{"formula": "diamond cubic Si", "sg": "Fd-3m, #227", "case": "Cl interstitial, μ_tot(q = +1) = 0 μB, μ_tot(q = 0) = 1 μB", "xc": "DFT-r2SCAN", "remark": "depends on the cell's size; such values missed their lab check", "emission width at 0 K (hole capture at charge 0) [eV]": 0.07}
{"formula": "amorphous HfO2 with 6.7 OH per nm²", "case": "reaction O-H* + HfCl4 → O-HfCl3* + HCl at a full inhibitor layer of trimethoxy(propyl)silane (bound by Si(nPr)(OMe)3 + H* → SiC5H13O2* + CH4O; 2.5 per nm²), less one molecule per cell,, 1.19 nm² cell", "xc": "rev-vdW-DF2//r2SCAN+rVV10", "remark": "not checked against measurements; one patch of a glass that a learned potential made", "transition-state energy (relative to the separated reactants) [eV]": -0.72, "activation barrier (from the adsorbed state) [eV]": 0.74, "shift of the transition-state energy by the inhibitor (inhibited less uninhibited surface, each at its best site) [eV]": 0.59, "reaction energy (from the separated reactants to the adsorbed products) [eV]": -1.18, "reaction energy (from the separated reactants to the separated products) [eV]": -0.78}
{"formula": "beta-Si3N4", "case": "Pd-on-Si substitution, most stable configuration of each charge state", "xc": "DD-r2SCAN", "remark": "the spin is unsure; the supercell may bias an open shell's anisotropy; not checked against measurements", "lowest principal value of the elastic dipole (positive if it expands the crystal) (charge -1, Fermi level at the valence band top) [eV]": 14.6, "middle principal value of the elastic dipole (positive if it expands the crystal) (charge -1, Fermi level at the valence band top) [eV]": 22.1, "highest principal value of the elastic dipole (positive if it expands the crystal) (charge -1, Fermi level at the valence band top) [eV]": 22.4}
{"formula": "Ge", "sg": "Fd-3m, #227", "case": "under uniaxial compression along [110], all other stress components relaxed", "xc": "DFT-PBEsol", "true compressive stress (at 0.8% compressive strain) [GPa]": 1.00, "true compressive stress (at 2% compressive strain) [GPa]": 2.56, "true compressive stress (at 4% compressive strain) [GPa]": 5.40, "true compressive stress (at 6% compressive strain) [GPa]": 8.46, "true compressive stress (at 8% compressive strain) [GPa]": 11.6, "true compressive stress (at 10% compressive strain) [GPa]": 14.4}
{"formula": "an isolated pair of neutral Si and P atoms", "case": "lowest electronic state found, spin-unrestricted", "xc": "scalar-relativistic Hartree-Fock", "remark": "unlike r2SCAN's", "net number of unpaired spins (0.3 Å apart)": 3}
{"formula": "Al(CH3)3* fragmentation step giving Al(CH3)2* + CH3* on an Cu(111) slab", "xc": "harmonic transition-state theory on rev-vdW-DF2", "remark": "this method missed its lab check on barriers; only an estimate, as no saddle converged", "log10 of the forward rate constant in s⁻¹ (200 °C)": 10.6, "log10 of the forward rate constant in s⁻¹ (300 °C)": 11.0, "log10 of the forward rate constant in s⁻¹ (400 °C)": 11.3, "log10 of the backward rate constant in s⁻¹ (300 °C, per site at unit coverages)": 11.2, "log10 of the reaction probability per collision from the gas (300 °C)": 0.0}
{"formula": "amorphous In2O3", "case": "In atom (bonded to 5 O at 2.09 to 2.17 Å) (the higher in coupling of 2 such), defect-free, quenched sample 3", "xc": "LAK on r2SCAN geometries", "remark": "such values missed their lab check, which had only other elements; a learned potential made the glass", "quadrupole coupling C_Q of ¹¹⁵In [MHz]": 127}
{"formula": "gaseous MoH2(SiH3)Cp(CO)2", "xc": "ωB97X-D3(BJ)", "dipole moment [D]": 4.00}
{"formula": "corundum (Al2O3)", "case": "complex of a Si-on-Al substitution and a N-on-O substitution, charge 0, C1 symmetry, local vibrational mode: the only one, mainly a stretch of Si-N", "xc": "HSE06 at r2SCAN's lattice", "remark": "its lab check passed, but had no case like this", "harmonic wavenumber [cm-1]": 967}
{"formula": "amorphous In-Ga-Zn oxide (In:Ga:Zn = 2:3:1)", "case": "O atom (bonded to 1 In and 2 Ga at 1.84 to 2.41 Å), defect-free, quenched sample 2", "xc": "LAK on r2SCAN geometries", "remark": "such values missed their lab check; a learned potential made the glass", "quadrupole coupling C_Q of ¹⁷O [MHz]": 3.96}
{"formula": "SiCl4/Mo(110)", "xc": "rev-vdW-DF2", "shortest bond from adsorbate Cl to surface Mo [Å]": 2.71, "longest Cl-Si bond length within the adsorbate [Å]": 2.07}
{"formula": "W", "sg": "Im-3m", "xc": "PBEsol + non-self-consistent spin-orbit coupling on rescaled r2SCAN geometries", "remark": "not checked against measurements", "bulk ballistic conductance per area at 300 K (along [100]) [×10¹⁵ S/m²]": 0.890}
{"formula": "non-crystalline InGaZnO4 formed by cooling at 270 kelvin per picosecond", "case": "O atom (bonded to 2 Ga and 1 Zn; 3.09 Å from the defect) at an O vacancy holding one H (charge +1; as H on metal; the missing O was bonded to 2 In, 1 Ga and 1 Zn; nearest metals Ga at 1.8 Å, Zn at 2.2 Å, In at 2.6 Å, In at 2.8 Å and Ga at 3.3 Å)", "xc": "HSE06 on r2SCAN geometries", "remark": "such values missed their lab check; a learned potential made the glass", "quadrupole coupling C_Q of ¹⁷O [MHz]": 5.31}
{"formula": "amorphous In-Ga-Zn oxide (In:Ga:Zn = 1:1:2)", "case": "Zn atom (bonded to 5 O at 2.01 to 2.40 Å), defect-free, quenched sample 2", "xc": "r2SCAN with semicore states", "remark": "such values missed their lab check; a learned potential made the glass", "quadrupole coupling C_Q of ⁶⁷Zn [MHz]": 6.7}
{"formula": "gas-phase reaction CaMe2 → CaMe + Me", "xc": "ωB97M(2)//PBE0-D3(BJ)", "remark": "not checked against measurements", "bond dissociation enthalpy at 298 K [kJ/mol]": 202.3}
{"formula": "gaseous Zr(CF3)Cl3", "case": "name: trichloro(trifluoromethyl)zirconium", "xc": "binary-encounter-Bethe (BEB) theory on Hartree-Fock orbitals with an ωB97M-V threshold", "remark": "not checked against measurements; Hartree-Fock's electronic state may differ from DFT's", "peak total electron-impact ionization cross section [Å²]": 15.8, "electron energy at the peak of the ionization cross section [eV]": 88}
{"formula": "CH2N* → CH2* + N* on Al/Ni-terminated NiAl(110)", "xc": "RPBE//rev-vdW-DF2", "remark": "not checked against measurements", "reaction energy (each species adsorbed separately) [eV]": 0.87}
{"formula": "gas-phase reaction [Mg(OtBu)2]2 → 2 Mg(OtBu)2", "xc": "PBE0-D3(BJ)", "remark": "not checked against measurements", "dissociation enthalpy at 298 K [kJ/mol]": 304.2, "reaction entropy at 298 K and 1 bar [J/(mol K)]": 195}
{"formula": "reaction Co(CH3CH(CH2)NC(CH3)NCH(CH3)CH3)(iPr-amd)* → Co(iPr-amd)* + CH3CH(CH2)NC(CH3)NCH(CH3)CH3* on Co/Si-terminated CoSi(100)", "case": "iPr-amd: N,N'-diisopropylacetamidinate", "xc": "rev-vdW-DF2", "remark": "this method missed its lab check; the barrier may be far too high, as the path may not begin at the reactant's lowest pose; an earlier saddle may be higher; no saddle was found on the path", "energy of the proposed path's top above the adsorbed reactant [eV]": 0.79}
{"formula": "aqueous cleavage of the Si-Si bond of Si(SiH3)(PH2)(OH)-SiH3 (a cluster model of silicon with phosphorus) by water", "case": "associative reaction in pure water with 3 more waters included explicitly", "xc": "PBE0-D3(BJ)/SMD//B3LYP-D4", "remark": "this method missed its lab check", "Gibbs energy of the reactant complex relative to the separated reactants (25 °C) [kJ/mol]": 8.9, "Gibbs energy of the intermediate relative to the separated reactants (adduct, 25 °C) [kJ/mol]": 88.3, "Gibbs energy of the second transition state relative to the separated reactants (Si-Si breaks and 2 H transfers, 25 °C) [kJ/mol]": 105.1, "Gibbs energy of the product complex relative to the separated reactants (25 °C) [kJ/mol]": -60.2}
{"formula": "H3O⁺-assisted aqueous reaction of HF with the low-k SiOCH model cluster Si(CH3)(OH)2-OSiH3 that breaks the Si–O bond", "case": "1 M pre-complexed etchant, +3 explicit H2O, associative route, alternative to the lowest route found", "xc": "LC-ωPBE-D3(BJ)/SMD//B3LYP-D4", "remark": "this method missed its lab check", "Gibbs energy barrier at 25 °C (largest rise from the reactants or any minimum reached first) [kJ/mol]": 67.1}
{"formula": "gas-phase dissociative ionization e⁻ + Pt(CO)2(SMe2) → Pt(CO)(SMe2)⁺ + CO + 2 e⁻", "xc": "ωB97M-V//ωB97X-D3(BJ)", "remark": "not checked against measurements; far from the other functionals", "thermochemical threshold energy at 0 K [eV]": 8.31}
{"formula": "tetragonal GeO2", "case": "Ru-on-Ge substitution, most stable configuration of each charge state", "xc": "DFT-r2SCAN", "remark": "not checked against measurements", "relaxation volume (charge 0) [Å³]": 4.3}
{"formula": "SiCl3F/MoSi2(10-11) (hexagonal phase, Si termination)", "xc": "detailed balance with unit sticking on rev-vdW-DF2", "remark": "this method missed its lab check on binding energies", "log10 of the desorption rate constant in s⁻¹ (200 °C)": 12.3, "log10 of the desorption rate constant in s⁻¹ (300 °C)": 12.9, "log10 of the desorption rate constant in s⁻¹ (400 °C)": 13.2}